## ZrPo in P6$_{3}$/mmc, (10$\bar{1}$0) face, 16.3 Å thin film
hybrid DFT (HSE06) results
calculated band-gap energy: 0.00 eV

## Cd$_{3}$Zn$_{3}$S$_{4}$Se$_{2}$ in P$\bar{4}$m2, Cd$_{\mathrm{Zn}}^{0}$ center (next to 2 S and 2 Se), 24 atoms per supercell
hybrid DFT (HSE06) results
calculated largest spacing between adjacent energy levels near the Fermi level: 2.175 eV
calculated ε(lowest unoccupied) − ε(highest occupied): 2.175 eV

## Y$_{2}$Cu$_{2}$O$_{5}$ in C2/m, (010) face, 3.9 Å thin film
hybrid DFT (HSE06) results
calculated direct band gap: 0.531 eV

## LaZrNi$_{4}$Ga$_{2}$ in P$\bar{6}$m2
r2SCAN+rVV10 results
average DOS within approximately ±0.4 eV of the Fermi level: 0.651 states/eV per atom

## ZrTi$_{2}$MoZn$_{2}$ in Cmmm
r2SCAN+SOC results
mean atomic volume: 16.6 Å³ per atom

## Sr$_{2}$PtNi$_{3}$Ge$_{4}$ in P$\bar{4}$m2, Sr$_{\mathrm{i}}^{0}$ center, 30 atoms per supercell
DFT (PBEsol) results
average DOS within approximately ±0.4 eV of the Fermi level: 0.465 states/eV per atom

## Ca$_{3}$Co$_{4}$Ga$_{2}$ in C2/m
DFT (PBEsol) results
polycrystalline longitudinal elastic wave velocity v$_{l}$: 4.802 km s⁻¹
transverse sound velocity v$_{t}$ of the polycrystalline aggregate: 2.457 km s⁻¹
Debye temperature Θ$_{D}$ from the average sound velocity: 312.1 K

## Pd$_{7}$Ag$_{2}$, slab model of the (10$\bar{1}$1) surface, ~11 Å slab cut parallel to {311} of the cubic parent structure, with Au occupying the outermost Ag sites
DFT (PBEsol) results
calculated band-gap energy: 0.00 eV